DFT results

* ring-opening reaction of cyclo[C(O)CCHCHCHCCH2CH2]* to adsorbed CCHCHCHCCH2CH2CO over Rh(211): RPBE//rev-vdW-DF2 activation barrier from the adsorbed reactant 1.12 eV
* CCCC(ads) → 2 C2(ads) on Al3Ta(110) with Al termination: rev-vdW-DF2 (remark: this method missed its lab check) activation barrier from the adsorbed reactant 0.74 eV
* *CH2OH → *HCHO + *H on t-WSi2(112) (tetragonal phase, Si-terminated): r²SCAN+rVV10//rev-vdW-DF2 (remark: the same calculation in rev-vdW-DF2 missed its lab check) activation barrier from the adsorbed reactant 0.82 eV
* CH3C(C)NCHCHN(a) → CH3CC(a) + NCHCHN(a), NiAl(110), Al/Ni termination: rev-vdW-DF2 (remark: this method missed its lab check) activation barrier from the adsorbed reactant 1.06 eV
* elementary step CHCHCC* → CCHCC* + H* at the Al/Co-terminated (110) surface of CoAl: RPBE//rev-vdW-DF2 activation barrier from the adsorbed reactant 0.63 eV
* reaction Mo(N(CH3)2)2* → Mo(CH3NCH2)(N(CH3)2)* + H* on Mo/N-terminated β-Mo2N(001): optB88-vdW//rev-vdW-DF2 (remark: the same calculation in rev-vdW-DF2 missed its lab check; the barrier may be too low, as DFT didn't follow the whole path) activation barrier from the adsorbed reactant 0.73 eV
* the reaction SiHSiH* → 2 SiH* on Ru(10-15): RPBE//rev-vdW-DF2 (remark: an adsorbate has partly split) activation barrier from the adsorbed reactant 0.90 eV
* Al(N(CH3)2)(Me-amd)(ads) → Al(N(CH3)2)(ads) + Me-amd(ads) on Al3Sc(111) (Al/Sc termination), Me-amd: N,N'-dimethylacetamidinate: optB88-vdW//rev-vdW-DF2 (remark: the same calculation in rev-vdW-DF2 missed its lab check; DFT didn't follow the whole path) activation barrier from the adsorbed reactant 0.97 eV
* AlH(CH3)2Cl(ads) → AlH(CH3)Cl(ads) + CH3(ads) on Al3Ti(110) with Al termination: rev-vdW-DF2 (remark: this method missed its lab check; the saddle is mainly another motion than the bond's breaking) activation barrier from the adsorbed reactant 0.26 eV
* reaction SiCH3* → CH3* + Si* on Si-terminated C49-TiSi2(021) (axes a < c < b): rev-vdW-DF2 (remark: this method missed its lab check) activation barrier from the adsorbed reactant 1.55 eV
* reaction Ti(CH3CH(CH3)O)4* → Ti(CH3CH(CH3)O)3(CH3C(CH3)O)* + H* on Al-terminated γ-TiAl(110): rev-vdW-DF2 (remark: this method missed its lab check) activation barrier from the adsorbed reactant 1.63 eV, energy of the transition state relative to the gas-phase reactant -1.66 eV
* dissociation of adsorbed SiI3 into adsorbed SiI2 and I on Cu(111): r²SCAN+rVV10//rev-vdW-DF2 (remark: the same calculation in rev-vdW-DF2 missed its lab check; the path may rise further; only an estimate, as no saddle converged; further bonds break past the saddle) activation barrier from the adsorbed reactant 0.00 eV